First-principles data

Ca1 Hf2 Ni9 (C2/m, no. 12) by r²SCAN => a-axis lattice constant 8.400 Å, lattice constant b 4.849 Å, lattice parameter c 8.292 Å
TiCuAl4 (I4/mmm), W substituting for Ti, 1 in 4 by PBEsol+DMFT => largest paramagnetic-state d-shell local moment at long times 0.395 μ_B, maximum instantaneous local moment of a d shell 1.702 μ_B